Calculations on the (0001) face of thallium (Tl) (P6$_{3}$/mmc) with r2SCAN meta-GGA yield a surface energy of 0.36 J m⁻². As measured, Tl (phase not stated) has a mean surface energy of 0.56 J/m² (553 K).
Calculations on Lu$_{2}$Zr$_{2}$O$_{7}$ (C2/m) with r2SCAN meta-GGA yield a crystal density of 6.17 g/cm³, a ΔE vs. competing phases of 133 meV/atom and an E$_{coh}$ of 7.31 eV/atom.
With HSE06 hybrid DFT, we obtain for Al$_{3}$Si$_{2}$AsS$_{2}$ (P3m1) a total magnetic moment per atom of 0.00 μB/atom.
With r2SCAN meta-GGA, we obtain for the (112) surface plane of U-Rh-Sn compound URh₆Sn (P4/mmm) a surface energy of 1.78 J m⁻².